Computed values

Cu [Fm-3m], (100) cleavage through a layer of substitutional Zr on Cu sites, 3.92 Zr per nm² or 1 per 4 primitive cells of the plane, neutral cell, cut between atomic planes 1.79 Å apart / DFT (r2SCAN) / traction (at a rigid opening of 0.25 Å): 16.6 GPa / traction (at a rigid opening of 0.45 Å): 21.7 GPa / traction (at a rigid opening of 0.61 Å): 22.7 GPa / traction (at a rigid opening of 0.65 Å): 22.6 GPa / traction (at a rigid opening of 0.9 Å): 20.7 GPa / traction (at a rigid opening of 1.4 Å): 13.2 GPa